First-principles data

compound, symmetry, case, theory, remark, result
ordered ZnS0.8Te0.2, I-4m2, "I replacing S (site 1 of 2), dopant: I, 25%", BLYP, doubtful, net spin magnetisation per cell 0.017 μB; largest on-site spin moment 0.003 μB
CsCNS, Pnma, "B replacing C, site fraction 1/8", DFT (LDA), -, net spin magnetisation per cell 1 μB; largest on-site spin moment 0.566 μB
Al5GaP6, P3m1, "neutral Al vacancy (site 5 of 5), simulation box of 36 atoms", DFT (r2SCAN), "doubtful: the moment doesn't fit the electron count, so bands are partly filled on this k-mesh", net spin magnetisation per cell 1.125 μB; largest on-site spin moment 0.300 μB
MnTi3O8, P6_3mc, "vanadium replacing Ti, site fraction 1/6", DFT (PBE), -, net spin magnetisation per cell 7 μB; largest on-site spin moment 2.854 μB
alpha-cristobalite silicon dioxide, P4_12_12, "Sb replacing Si, site fraction 1/8", PBE+D3, -, net spin magnetisation per cell 1 μB; largest on-site spin moment 0.490 μB
ordered MoS1.25Te0.75, P3m1, "neutral Mo vacancy (site 1 of 4), simulation box of 36 atoms", PBE+D3(BJ), doubtful, net spin magnetisation per cell 0.474 μB; largest on-site spin moment 0.068 μB
MgZnSi2N4, Pc, "neutral Si vacancy (site 1 of 2), 32-atom cell", DFT (PBEsol), doubtful, net spin magnetisation per cell 4 μB
Ga3Al3P2As4, P3m1, "neutral P vacancy (next to 1 Al and 3 Ga), 36-atom cell", DFT (LDA), doubtful, net spin magnetisation per cell 0.424 μB; largest on-site spin moment 0.083 μB
GaInO3, R-3, "neutral In vacancy, simulation box of 40 atoms", revPBE, -, net spin magnetisation per cell 3 μB; largest on-site spin moment 0.507 μB
α-germanium monotelluride, R3m, "neutral Te-on-Ge antisite defect, +1.6% biaxial strain in the (0001) plane, 32-atom supercell", DFT (PBE), -, net spin magnetisation per cell 0.047 μB; largest on-site spin moment 0.008 μB
ReO3-type tungsten(VI) oxide, -, "neutral interstitial Cu, simulation box of 32 atoms", PBEsol+U, doubtful, net spin magnetisation per cell 0.001 μB; largest on-site spin moment 0.000 μB
Zn6S5Se, P3m1, "P replacing S (site 1 of 5), dopant: P, 6.67%", DFT (LDA), doubtful, net spin magnetisation per cell 0.268 μB; largest on-site spin moment 0.088 μB
Al3AsSb2, P3m1, "Si replacing Sb (site 1 of 4), site fraction 1/12", mBJ, doubtful, net spin magnetisation per cell 0.004 μB; largest on-site spin moment 0.000 μB
phenacite-type germanium(IV) nitride, -, "neutral N vacancy (site 1 of 2), simulation box of 28 atoms", DFT (PBEsol), doubtful, net spin magnetisation per cell 0.486 μB; largest on-site spin moment 0.039 μB
In4TeSeS2, P3m1, "Cl substituting for S (site 2 of 2), 1 in 8", PBE+D3(BJ), doubtful, net spin magnetisation per cell 0.112 μB; largest on-site spin moment 0.008 μB
m-zirconium dioxide, -, "Cl replacing O (4-fold site), site fraction 1/16", DFT (PBE), -, net spin magnetisation per cell 1 μB; largest on-site spin moment 0.221 μB
ordered MnSe0.5Te0.5, P-6m2, "Sb replacing Se, site fraction 1/9", hybrid DFT (HSE06), -, net spin magnetisation per cell 0.209 μB; largest on-site spin moment 4.280 μB
CaCl2-type titania, -, "N replacing O, -1.5% biaxial strain in the (100) plane, 1/32 doping", DFT (r2SCAN), -, net spin magnetisation per cell 1 μB; largest on-site spin moment 0.622 μB
ordered In0.5Al0.5P0.75As0.25, Cm, "neutral In vacancy (site 2 of 2), biaxially strained by +0.5% in the (001) plane (ordered-cell indices), supercell of 48 atoms", DFT (PBEsol), "doubtful: the moment doesn't fit the electron count, so bands are partly filled on this k-mesh", net spin magnetisation per cell 1.497 μB; largest on-site spin moment 0.269 μB
rocksalt lithium bromide, -, "Mn replacing Li, dopant: Mn, 12.5%", rSCAN, "doubtful: the moment doesn't fit the electron count, so bands are partly filled on this k-mesh", net spin magnetisation per cell 4.469 μB; largest on-site spin moment 3.926 μB
SnHfO4, I4_1/amd, "Sb replacing Hf, site fraction 1/4", DFT (r2SCAN), doubtful, net spin magnetisation per cell 0.086 μB; largest on-site spin moment 0.024 μB
ordered Ba0.5Ca0.5FCl, P4mm, "S replacing Cl (13-fold site), dopant: S, 12.5%", DFT (LDA), -, net spin magnetisation per cell 0.998 μB; largest on-site spin moment 0.422 μB
HInO2, Pmn2_1, "neutral In vacancy, simulation box of 32 atoms", rSCAN, -, net spin magnetisation per cell 3 μB; largest on-site spin moment 0.695 μB
silicon carbide, R3m, "neutral C vacancy, +2% biaxial strain in the (111) plane, 54-atom supercell", rSCAN, doubtful, net spin magnetisation per cell 0.205 μB; largest on-site spin moment 0.019 μB
Mo3S4Se2, -, "I replacing S (site 3 of 4) in a sheet, site fraction 1/12", r2SCAN+D3(BJ), -, net spin magnetisation per cell 1 μB; largest on-site spin moment 0.506 μB
W3MoO12, P4mm, "V substituting for W (site 3 of 3), 1 in 6", DFT (PBE), doubtful, net spin magnetisation per cell 0.000 μB; largest on-site spin moment 0.000 μB
Ti3SrBa2O9, P4mm, "neutral Ba vacancy (site 2 of 2), simulation box of 30 atoms", AM05, "doubtful: the moment doesn't fit the electron count, so bands are partly filled on this k-mesh", net spin magnetisation per cell 1.422 μB; largest on-site spin moment 0.123 μB
2-manganese tetraphosphide, -, "Fe replacing Mn, dopant: Fe, 25%", DFT (LDA), "doubtful: the moment doesn't fit the electron count, so bands are partly filled on this k-mesh", net spin magnetisation per cell 0.801 μB; largest on-site spin moment 0.535 μB
Na2CrO4, Cmcm, "neutral Li interstitial, 28-atom cell", DFT (PBE), -, net spin magnetisation per cell 1 μB; largest on-site spin moment 0.366 μB
ScGe2SbTe5, P3m1, "neutral Te-on-Sb antisite, 36-atom cell", DFT (LDA), doubtful, net spin magnetisation per cell 0.000 μB; largest on-site spin moment 0.000 μB
Ca2BiNbO6, Amm2, "La substituting for Ca, 1 in 8", r2SCAN+rVV10, -, net spin magnetisation per cell 1 μB; largest on-site spin moment 0.079 μB
ordered Cd0.4Zn0.6S0.6Se0.4, Cm, "P replacing S (next to 4 Zn), site fraction 1/9", DFT (LDA), doubtful, net spin magnetisation per cell 0.002 μB; largest on-site spin moment 0.000 μB